First-principles data

crystal & space group & case & theory & remark & result \\
\hline
bare Ag(111) & - & O atom (in ClMoO2; bonded to Mo, and to Ag of the surface) of the adsorbed product of the step MoO2Cl2 → MoO2Cl* + Cl*, coverage 0.87 per nm² & r2SCAN ΔSCF on r2SCAN+rVV10 geometries & not checked against measurements; the product may have lower forms & ΔBE(O 1s) vs. O bonded to Mo in MoO$_{2}$Cl$_{2}$(g) (adsorbate-free surface work function Φ added) -3.97 eV; O 1s BE shift, initial-state part (adsorbate-free surface WF added, reference: O bonded to Mo in gas-phase MoO$_{2}$Cl$_{2}$) -0.85 eV; O 1s BE shift due to final-state effects, referenced to O bound to Mo in MoO$_{2}$Cl$_{2}$ vapor (WF of the adsorbate-free surface added to the BE) -3.12 eV \\
monoclinic HfO2(010) between Mo(110) electrodes with 5.6 more O per nm² & - & O atom (bonded to 3 Hf at 2.09 to 2.16 Å and 1 Ti at 2.32 Å; bonded to the added Ti; 4.3 Å into the monoclinic HfO2(010) from the electrode's outer plane) at Ti on Hf's site (3.2 Å into the monoclinic HfO2(010) from the electrode's outer plane) in a stack & r2SCAN ΔSCF & atoms' shifts narrowly missed their lab check; one small model of the interface & O 1s BE shift vs. the same atom without the defect -0.31 eV \\
a-Ga$_{2}$O$_{3}$ & - & O atom (neighbours Ga at 1.83 Å (which has 4 O), Ga at 1.86 Å (4 O), Ga at 1.92 Å (5 O)), defect-free, quenched sample 5 & LAK ΔSCF on r2SCAN geometries & not checked against measurements; a learned potential made the glass & O 1s chemical shift in binding energy, referenced to the average of all O sites in the defect-free film 0.30 eV \\
amorphous HfO2 on amorphous SiO2 & - & O atom (bonded to 3 Hf at 2.01 to 2.14 Å; 2.9 Å from the defect's centre; 2.4 Å into the amorphous HfO2 from the interface) at an O vacancy with added 2 H (charge 0; 0.6 Å into the amorphous HfO2 from the interface) in a stack & HSE06 ΔSCF & atoms' shifts narrowly missed their lab check; one small model of the interface; includes a wider rearrangement of the stack & ΔE$_{B}$(O 1s) referenced to the average line position inside the a-HfO$_{2}$ layer without the defect -0.02 eV \\
non-crystalline In–Ga–Zn oxide with [In]:[Ga]:[Zn] = 2:1:3 & - & O atom (neighbours Ga at 1.86 Å (which has 4 O), Zn at 1.89 Å (4 O), In at 2.15 Å (6 O)), defect-free, quenched sample 6 & r2SCAN ΔSCF & not checked against measurements; a learned potential made the glass & O 1s chemical shift in binding energy, referenced to the average of all O sites in the defect-free film 0.38 eV \\
amorphous Ga-Zn mixed oxide with a molar Ga-to-Zn ratio of 2:1 & - & O atom (of a hydroxyl; neighbours Ga at 1.91 Å (which has 5 O), Zn at 1.93 Å (4 O); H at 0.984 Å; 0.98 Å from the defect) at interstitial H (charge +1; as a hydroxyl; nearest metals Ga at 2.4 Å, Ga at 2.5 Å, Zn at 2.5 Å, Ga at 2.6 Å and Ga at 3.4 Å) & r2SCAN ΔSCF & a learned potential made the glass; includes a lasting rearrangement of the glass; without the cell's charged background, about 0.2 eV higher per unit of positive charge & O 1s chemical shift in binding energy, referenced to the average of all O sites in the defect-free film 0.48 eV \\
bilayer of a-Al$_{2}$O$_{3}$ on top of a-InGaZnO$_{4}$ & - & O atom (bonded to 2 Ga at 1.82 Å and 1 Zn at 1.92 Å; 3.0 Å from the defect's centre; 2.5 Å into the amorphous InGaZnO4 from the interface) at an O vacancy with added S (charge 0; 2.6 Å into the amorphous InGaZnO4 from the interface) in a stack & HSE06 ΔSCF & atoms' shifts narrowly missed their lab check; one small model of the interface & ΔE$_{B}$(O 1s) referenced to the average line position inside the a-InGaZnO$_{4}$ layer without the defect 0.35 eV \\
amorphous Ga-Zn mixed oxide with a molar Ga-to-Zn ratio of 1:5 & - & O atom (neighbours Ga at 1.84 Å (which has 4 O), Zn at 1.93 Å (4 O), Zn at 2.03 Å (5 O), Zn at 2.04 Å (4 O); 3.05 Å from the defect) at interstitial H (charge -1; as H on metal; nearest metals Zn at 1.7 Å, Zn at 1.8 Å, Zn at 2.9 Å, Zn at 3.0 Å and Ga at 3.1 Å) & HSE06 ΔSCF on r2SCAN geometries & not checked against measurements; a learned potential made the glass; usually not the lowest form at this charge; without the cell's charged background, about 0.2 eV higher per unit of positive charge & O 1s chemical shift in binding energy, referenced to the average of all O sites in the defect-free film 0.15 eV \\
amorphous In-Ga mixed oxide with a molar In-to-Ga ratio of 1:2 & - & O atom (of a hydroxyl; neighbours In at 2.18 Å (which has 5 O), In at 2.21 Å (5 O); H at 0.970 Å; 0.97 Å from the defect) at interstitial H (charge -1; as a hydroxyl; nearest metals Ga at 2.3 Å, In at 2.5 Å, In at 2.5 Å, In at 2.8 Å and Ga at 3.1 Å) & LAK ΔSCF on r2SCAN geometries & a learned potential made the glass; metals trap two of the electrons, and in HSE06 such forms are almost never as stable as charge +1; includes a lasting rearrangement of the glass; without the cell's charged background, about 0.2 eV higher per unit of positive charge & O 1s chemical shift in binding energy, referenced to the average of all O sites in the defect-free film 0.48 eV \\
amorphous In-Ga mixed oxide with a molar In-to-Ga ratio of 2:1 & - & O atom (neighbours Ga at 1.88 Å (which has 4 O), In at 2.27 Å (5 O), In at 2.28 Å (6 O), In at 2.30 Å (6 O)), defect-free, quenched sample 5 & LAK ΔSCF on r2SCAN geometries & not checked against measurements; a learned potential made the glass & O 1s chemical shift in binding energy, referenced to the average of all O sites in the defect-free film 0.49 eV \\
SiO$_{2}$ layer on the (110) surface of silicon & - & O atom (bonded to 1 B at 1.36 Å and 1 Si at 1.63 Å with an angle of 141°; bonded to the added B; 1.7 Å into the amorphous SiO2 from the interface) at a Si dangling bond (backed by two O and one Si) with B in place of the Si (charge 0; 1.0 Å into the amorphous SiO2 from the interface) in a stack & HSE06 ΔSCF & atoms' shifts narrowly missed their lab check; one small model of the interface & O 1s BE shift vs. the same atom without the defect 0.36 eV \\
non-crystalline In–Ga–Zn oxide with [In]:[Ga]:[Zn] = 3:1:1 & - & O atom (neighbours Zn at 1.84 Å (which has 4 O), Ga at 1.87 Å (4 O), In at 2.16 Å (6 O); 2.16 Å from the defect) at an O vacancy (charge +2; the missing O was bonded to 1 In, 1 Ga and 1 Zn; nearest metals In at 2.1 Å, Ga at 2.1 Å, Zn at 2.4 Å, In at 3.2 Å and Ga at 3.3 Å) & LAK ΔSCF on r2SCAN geometries & not checked against measurements; a learned potential made the glass; without the cell's charged background, about 0.2 eV higher per unit of positive charge & O 1s chemical shift in binding energy, referenced to the average of all O sites in the defect-free film 0.31 eV \\
amorphous In-Zn mixed oxide with a molar In-to-Zn ratio of 2:1 & - & O atom (neighbours In at 2.02 Å (which has 5 O), In at 2.11 Å (6 O), In at 2.12 Å (6 O); 2.58 Å from the defect) at interstitial H (charge -1; as H on metal; nearest metals In at 1.8 Å, In at 2.1 Å, In at 2.4 Å, Zn at 3.0 Å and Zn at 3.1 Å) & LAK ΔSCF on r2SCAN geometries & not checked against measurements; a learned potential made the glass; usually not the lowest form at this charge; without the cell's charged background, about 0.2 eV higher per unit of positive charge & O 1s chemical shift in binding energy, referenced to the average of all O sites in the defect-free film -1.11 eV \\
amorphous In-Zn oxide (In:Zn = 1:1) & - & O atom (neighbours Zn at 1.95 Å (which has 4 O), In at 2.07 Å (5 O), In at 2.13 Å (5 O); 3.56 Å from the defect) at an O vacancy (charge 0; the missing O was bonded to 1 In and 3 Zn; nearest metals In at 1.5 Å, Zn at 1.9 Å, Zn at 2.2 Å, Zn at 2.9 Å and Zn at 3.3 Å) & HSE06 ΔSCF on r2SCAN geometries & not checked against measurements; a learned potential made the glass & O 1s chemical shift in binding energy, referenced to the average of all O sites in the defect-free film -0.45 eV \\
monoclinic HfO2(010) between TiN(001) electrodes with 3.7 more O per nm² & - & O atom (bonded to 1 Si at 1.69 Å and 3 Hf at 2.28 to 2.50 Å; bonded to the added Si; 4.2 Å into the monoclinic HfO2(010) from the electrode's outer plane) at Si on Hf's site (3.6 Å into the monoclinic HfO2(010) from the electrode's outer plane) in a stack & PBEsol ΔSCF on r2SCAN geometries & atoms' shifts narrowly missed their lab check; one small model of the interface; includes a wider rearrangement of the stack & O 1s BE shift vs. the same atom without the defect 0.76 eV; initial-state O 1s binding energy shift relative to the same atom in the defect-free structure 0.49 eV; screening part of the defect-induced O 1s core-level shift (same atom, with vs. without the defect) 0.27 eV \\
amorphous In-Zn oxide (In:Zn = 5:1) & - & O atom (of a hydroxyl; neighbours Zn at 2.18 Å (which has 5 O), In at 2.27 Å (6 O), In at 2.37 Å (6 O); H at 0.970 Å; 0.97 Å from the defect) at interstitial H (charge -1; as a hydroxyl; nearest metals In at 2.4 Å, Zn at 2.5 Å, In at 2.7 Å, In at 2.9 Å and In at 2.9 Å) & r2SCAN ΔSCF & a learned potential made the glass; it may ionize in a larger cell; metals trap two of the electrons, and in HSE06 such forms are almost never as stable as charge +1; without the cell's charged background, about 0.2 eV higher per unit of positive charge & O 1s chemical shift in binding energy, referenced to the average of all O sites in the defect-free film 1.28 eV \\
amorphous Ga-Zn mixed oxide with a molar Ga-to-Zn ratio of 1:1 & - & O atom (neighbours Ga at 1.85 Å (which has 4 O), Zn at 2.03 Å (4 O), Zn at 2.04 Å (4 O), Zn at 2.07 Å (5 O)), defect-free, quenched sample 8 & LAK ΔSCF on r2SCAN geometries & not checked against measurements; a learned potential made the glass & O 1s chemical shift in binding energy, referenced to the average of all O sites in the defect-free film 0.04 eV \\
hexagonal La$_{2}$O$_{3}$ & #164 & (V$_{\mathrm{O}}$–Hf$_{\mathrm{La}}$) defect complex, charge +1, on the O site with 6 La at 2.73 Å, atom: O with 1 Hf at 2.04 Å and 3 La at 2.43 to 2.48 Å, 2.0 Å from the defect & HSE06 ΔSCF on r2SCAN geometries & such values missed their lab check & O 1s XPS chemical shift vs. the equivalent site in the defect-free crystal 0.46 eV; O 1s XPS chemical shift vs. the mean of all oxygen sites in the defect-free crystal 0.59 eV \\
non-crystalline In–Ga–Zn oxide with [In]:[Ga]:[Zn] = 1:1:4 & - & O atom (neighbours Zn at 1.95 Å (which has 4 O), In at 2.12 Å (4 O), In at 2.15 Å (4 O), Zn at 2.26 Å (4 O); 2.56 Å from the defect) at an O vacancy (charge 0; the missing O was bonded to 1 In, 1 Ga and 2 Zn; nearest metals Ga at 1.6 Å, Zn at 1.7 Å, In at 2.1 Å, Zn at 2.6 Å and Ga at 3.3 Å) & r2SCAN ΔSCF & not checked against measurements; a learned potential made the glass & O 1s chemical shift in binding energy, referenced to the average of all O sites in the defect-free film 0.65 eV \\
Al$_{2}$O$_{3}$ film on the GaN(0001) substrate & - & O atom (bonded to 2 Al at 1.94 to 1.96 Å and 2 Ga at 2.01 to 2.07 Å; 4.4 Å from the defect's centre; 0.8 Å into the amorphous Al2O3 from the interface at the Ga face (0001) of GaN) at an N vacancy with added 2 F (charge +1; 1.1 Å into the GaN from the interface at the Ga face (0001) of GaN) in a stack & r2SCAN ΔSCF on HSE06 geometries & atoms' shifts narrowly missed their lab check; one small model of the interface; the glass has partly ordered; includes a wider rearrangement of the stack & ΔE$_{B}$(O 1s) referenced to the average line position inside the a-Al$_{2}$O$_{3}$ layer without the defect -0.53 eV \\
bilayer of a-Al$_{2}$O$_{3}$ on top of a-InGaZn$_{4}$O$_{7}$ & - & O atom (bonded to 3 Al at 1.82 to 1.96 Å; 4.5 Å from the defect's centre; 5.3 Å into the amorphous Al2O3 from the interface) at an O vacancy (charge 0; 5.1 Å into the amorphous Al2O3 from the interface) in a stack & PBEsol ΔSCF on HSE06 geometries & atoms' shifts narrowly missed their lab check; one small model of the interface & ΔE$_{B}$(O 1s) referenced to the average line position inside the a-Al$_{2}$O$_{3}$ layer without the defect -0.02 eV; oxygen 1s chemical shift excluding final-state screening, referred to the average photoemission line inside the amorphous Al$_{2}$O$_{3}$ film without the defect 0.19 eV; final-state contribution to the O 1s core-level shift relative to the mean line inside defect-free amorphous Al$_{2}$O$_{3}$ -0.21 eV \\
rhombohedral AlLaO$_{3}$ & - & (V$_{\mathrm{O}}$–Mg$_{\mathrm{Al}}$) defect complex, charge +1, atom: O with 1 Al at 1.83 Å, 1 Mg at 1.90 Å and 4 La at 2.51 to 2.86 Å, 1.9 Å from the defect & r2SCAN ΔSCF & such values missed their lab check & O 1s core-level binding energy shift from the defect-free crystal -0.09 eV; initial-state contribution to the O 1s core-level shift relative to the perfect crystal -0.10 eV; ΔE$_{B}$(O 1s) due to final-state effects (vs. the pristine host) 0.01 eV \\
amorphous In-Zn mixed oxide with a molar In-to-Zn ratio of 1:2 & - & O atom (neighbours Zn at 2.01 Å (which has 4 O), Zn at 2.01 Å (4 O), Zn at 2.04 Å (4 O), In at 2.21 Å (6 O)), defect-free, quenched sample 7 & r2SCAN ΔSCF & not checked against measurements; a learned potential made the glass & O 1s chemical shift in binding energy, referenced to the average of all O sites in the defect-free film 0.22 eV \\
non-crystalline In–Ga–Zn oxide with [In]:[Ga]:[Zn] = 3:1:2 & - & O atom (of a hydroxyl; neighbours Ga at 1.89 Å (which has 5 O), In at 2.27 Å (5 O); H at 0.973 Å; 0.97 Å from the defect) at interstitial H (charge -1; as a hydroxyl; nearest metals Ga at 2.4 Å, Ga at 2.5 Å, In at 2.6 Å, In at 2.7 Å and Zn at 3.2 Å) & LAK ΔSCF on r2SCAN geometries & a learned potential made the glass; it may ionize in a larger cell; metals trap two of the electrons, and in HSE06 such forms are almost never as stable as charge +1; without the cell's charged background, about 0.2 eV higher per unit of positive charge & O 1s chemical shift in binding energy, referenced to the average of all O sites in the defect-free film 1.62 eV \\
hexagonal GeO$_{2}$ & - & (Hf$_{\mathrm{Ge}}$–F$_{\mathrm{O}}$) defect complex, charge +1, atom: O with 1 Ge at 1.74 Å and 1 Hf at 1.89 Å, 1.9 Å from the defect & PBEsol ΔSCF on r2SCAN geometries & such values missed their lab check & O 1s core-level binding energy shift from the defect-free crystal 0.01 eV \\
amorphous In-Ga mixed oxide with a molar In-to-Ga ratio of 1:5 & - & O atom (of those within 4 Å) whose 1s level changes most at interstitial H (charge -1) & LAK ΔSCF on r2SCAN geometries & not checked against measurements; a learned potential made the glass; without the cell's charged background, about 0.2 eV higher per unit of positive charge; some sites include a lasting rearrangement of the glass; most sites probably have a lower form & O 1s core-level shift (CLS) from the mean O 1s binding energy of the defect-free film, averaged over the 5 sites with 1 In and 3 Ga nearest neighbours -0.23 eV \\
bilayer of a-HfO$_{2}$ on top of a-InGaZnO$_{4}$ & - & O atom (bonded to 1 Ga at 1.84 Å and 2 In at 2.11 to 2.26 Å; 1.5 Å from the defect's centre; 5.0 Å into the amorphous InGaZnO4 from the interface) at interstitial H (charge +1; 4.0 Å into the amorphous InGaZnO4 from the interface) in a stack & r2SCAN ΔSCF on HSE06 geometries & atoms' shifts narrowly missed their lab check; one small model of the interface & O 1s BE shift vs. the same atom without the defect 0.59 eV \\
bilayer of a-SiO$_{2}$ on top of a-InGaZnO$_{4}$ & - & O atom (bonded to 1 Ga at 1.97 Å and 2 In at 2.10 to 2.11 Å; 2.4 Å from the defect's centre; 1.4 Å into the amorphous InGaZnO4 from the interface) at an O vacancy (charge +2; 2.2 Å into the amorphous InGaZnO4 from the interface) in a stack & HSE06 ΔSCF & atoms' shifts narrowly missed their lab check; one small model of the interface; includes a wider rearrangement of the stack; an unsure alignment; the defect has rebonded away from its first site & O 1s BE shift vs. the same atom without the defect 0.55 eV \\
bilayer of a-HfO$_{2}$ on top of a-Al$_{2}$O$_{3}$ & - & O atom (bonded to 3 Al at 1.79 to 1.96 Å and 1 Hf at 2.39 Å; 1.9 Å into the amorphous Al2O3 from the interface) in a stack & PBEsol ΔSCF on HSE06 geometries & atoms' shifts narrowly missed their lab check; one small model of the interface & oxygen 1s binding energy minus its average over the interior of the amorphous Al$_{2}$O$_{3}$ layer 0.45 eV; initial-state (IS) term of the O 1s core-level shift (CLS) with the mean line inside the amorphous Al$_{2}$O$_{3}$ taken as zero 0.46 eV; core-hole screening contribution to the O 1s shift with respect to the average line in the interior of the amorphous Al$_{2}$O$_{3}$ -0.01 eV \\
monoclinic HfO2(001) between Ti3AlC(001) electrodes & - & O atom (bonded to 1 Ti at 1.99 Å and 2 Hf at 2.00 to 2.21 Å; 3.2 Å from the defect's centre; 1.9 Å into the monoclinic HfO2(001) from the electrode's outer plane) at C on O's site (1.5 Å outside the electrode's outer plane) in a stack & PBEsol ΔSCF on r2SCAN geometries & atoms' shifts narrowly missed their lab check; one small model of the interface; atoms move off their sites; the stack's own moments are left out & O 1s BE shift vs. the same atom without the defect -0.32 eV; initial-state O 1s binding energy shift relative to the same atom in the defect-free structure -0.29 eV; screening part of the defect-induced O 1s core-level shift (same atom, with vs. without the defect) -0.03 eV \\
HfO$_{2}$ layer on the (001) surface of silicon & - & O atom (bonded to 3 Hf at 2.03 to 2.28 Å; 2.4 Å from the defect's centre; 2.8 Å into the amorphous HfO2 from the interface) at an O vacancy (charge 0; 2.7 Å into the amorphous HfO2 from the interface) in a stack & HSE06 ΔSCF & atoms' shifts narrowly missed their lab check; one small model of the interface & ΔE$_{B}$(O 1s) referenced to the average line position inside the a-HfO$_{2}$ layer without the defect -0.54 eV \\
F-terminated monoclinic HfO$_{2}$(001) (7.6 bridging F/nm²) & - & O atom (in C5HF6O2; bonded to C, and to Hf of the surface; one of 2 alike) of reacted hexafluoroacetylacetone (enol) (split into C5HF6O2 (on Hf) and H (on O)), coverage 0.95 per nm² & PBEsol ΔSCF on r2SCAN+rVV10 geometries & not checked against measurements; one of several forms of this termination; the surface is metastable, as it has a lower form; other products may be lower & ΔE$_{B}$(O 1s) vs. O bonded to C in gas-phase Hhfac -1.08 eV \\